Simulation summary

zinc iodide in P-3m1, on the lattice of ZnAt2
functional: HSE06+D3
average nearest-neighbor distance ⟨dNN⟩: 2.880 Å
average nearest-neighbor distance at the 3-coordinate I site: 2.880 Å

Sn3S5Te in P3m1, on the lattice of Zr3S5Te
functional: r2SCAN+rVV10
average nearest-neighbor distance ⟨dNN⟩: 2.621 Å
average distance from the Sn site to the atoms in its nearest-neighbour shell: 2.588 Å

PtSe in R3m, +3% biaxial strain in the (0001) plane, other dimensions held
functional: r2SCAN meta-GGA
average nearest-neighbor distance ⟨dNN⟩: 2.565 Å
shortest Se nearest-neighbour distance: 2.565 Å
longest Se bond length in the first coordination shell: 2.703 Å

Mg2Pd2Al in Immm, +1.5% uniaxial strain along [001], other dimensions held
functional: r2SCAN meta-GGA
average nearest-neighbor distance ⟨dNN⟩: 2.598 Å
shortest Al nearest-neighbour distance: 2.462 Å
longest Al bond length in the first coordination shell: 2.462 Å

Ti3Sn in Pm-3m, +1% uniaxial strain along [111], other dimensions held
functional: r2SCAN meta-GGA
average nearest-neighbor distance ⟨dNN⟩: 2.937 Å
shortest Ti nearest-neighbour distance: 2.937 Å
longest Ti bond length in the first coordination shell: 2.957 Å

cadmium cyanamide in I-42d, +1.5% biaxial strain in the (100) plane, other dimensions held
functional: HSE06 hybrid DFT
average nearest-neighbor distance ⟨dNN⟩: 1.476 Å
shortest N nearest-neighbour distance: 1.224 Å
longest N bond length in the first coordination shell: 1.224 Å

boron arsenide in R-3m, on the lattice of BP
functional: r2SCAN meta-GGA
average nearest-neighbor distance ⟨dNN⟩: 1.816 Å
average nearest-neighbor distance at the 4-coordinate As site: 2.042 Å

TaNi2 in Cmcm, on the lattice of TaPt2
functional: DFT (PBEsol)
average nearest-neighbor distance ⟨dNN⟩: 2.667 Å
average nearest-neighbor distance at the 12-coordinate Ni site: 2.876 Å

MgBi2O6 in P42/mnm, +3% uniaxial strain along [001], other dimensions held
functional: r2SCAN meta-GGA
average nearest-neighbor distance ⟨dNN⟩: 2.102 Å
shortest Mg nearest-neighbour distance: 2.086 Å
longest Mg bond length in the first coordination shell: 2.133 Å

Al2CrN3 in C2/m, on the lattice of Sc2CrN3
functional: DFT (PBEsol)
average nearest-neighbor distance ⟨dNN⟩: 2.157 Å
average nearest-neighbor distance at the 6-coordinate Al site: 2.169 Å

TaCo2B2 in I4/mmm, -2.25% biaxial strain in the (110) plane, other dimensions held
functional: r2SCAN meta-GGA
average nearest-neighbor distance ⟨dNN⟩: 2.022 Å
shortest Ta nearest-neighbour distance: 2.484 Å
longest Ta bond length in the first coordination shell: 2.643 Å

CoNi3Ga4Ge4 in I-42m, -3.6% uniaxial strain along [110], other dimensions held
functional: r2SCAN meta-GGA
average nearest-neighbor distance ⟨dNN⟩: 2.421 Å
shortest Ni nearest-neighbour distance: 2.410 Å
longest Ni bond length in the first coordination shell: 2.762 Å

NbTaCo in Imma, on the lattice of NbTaV
functional: r2SCAN meta-GGA
average nearest-neighbor distance ⟨dNN⟩: 2.721 Å
average nearest-neighbor distance at the 6-coordinate Co site: 2.595 Å

NbBrCl in P3m1, on the lattice of VBrCl
functional: r2SCAN+D3(BJ)
remark: doubtful: a missing or small moment may come from starting with too little spin, or none
average nearest-neighbor distance ⟨dNN⟩: 2.631 Å
average nearest-neighbor distance at the 6-coordinate Nb site: 2.646 Å

gray tin (tin), +2.25% shear strain between [110] and [001]
functional: r2SCAN meta-GGA
average nearest-neighbor distance ⟨dNN⟩: 2.833 Å
shortest Sn nearest-neighbour distance: 2.833 Å
longest Sn bond length in the first coordination shell: 2.854 Å

titanium disulfide in C2/m, on the lattice of ZrS2
functional: r2SCAN meta-GGA
average nearest-neighbor distance ⟨dNN⟩: 2.430 Å
average nearest-neighbor distance at the 6-coordinate Ti site: 2.523 Å

BaMnSO in P21/m, on the lattice of BaCoSO
functional: HSE06 hybrid DFT
average nearest-neighbor distance ⟨dNN⟩: 2.303 Å
average nearest-neighbor distance at the 2-coordinate Mn site: 1.981 Å

InB3N4 in P-43m, +2% biaxial strain in the (111) plane, other dimensions held
functional: r2SCAN meta-GGA
average nearest-neighbor distance ⟨dNN⟩: 1.705 Å
shortest In nearest-neighbour distance: 1.989 Å
longest In bond length in the first coordination shell: 1.992 Å

Au2SnSTe2 in P3m1, on the lattice of In2SnSTe2
functional: DFT (PBEsol)
remark: doubtful: a control may not isolate what it is meant to, or may not be quite as described
average nearest-neighbor distance ⟨dNN⟩: 2.859 Å
average nearest-neighbor distance at the 6-coordinate Au site: 2.934 Å

Sc6InBi2S3 in C2/m, on the lattice of Sc6InGa2S3
functional: r2SCAN meta-GGA
average nearest-neighbor distance ⟨dNN⟩: 2.619 Å
average nearest-neighbor distance at the 6-coordinate Bi site: 2.986 Å

ordered InP0.2As0.4Sb0.4 in Imm2, +3.6% shear strain between [100] and [001]
functional: r2SCAN meta-GGA
average nearest-neighbor distance ⟨dNN⟩: 2.646 Å
shortest In nearest-neighbour distance: 2.573 Å
longest In bond length in the first coordination shell: 2.829 Å

WSeTe in C2/m, -3% biaxial strain in the (100) plane, other dimensions held
functional: r2SCAN+D3(BJ)
average nearest-neighbor distance ⟨dNN⟩: 2.591 Å
shortest Te nearest-neighbour distance: 2.783 Å
longest Te bond length in the first coordination shell: 2.795 Å

ordered Ba0.8Sr0.2O in I4/m, +3.38% shear strain between [110] and [001]
functional: r2SCAN meta-GGA
average nearest-neighbor distance ⟨dNN⟩: 2.665 Å
shortest O nearest-neighbour distance: 2.610 Å
longest O bond length in the first coordination shell: 2.880 Å

PbSiO4 in C2221, on the lattice of SnSiO4
functional: r2SCAN meta-GGA
average nearest-neighbor distance ⟨dNN⟩: 1.704 Å
average nearest-neighbor distance at the 4-coordinate Pb site: 2.059 Å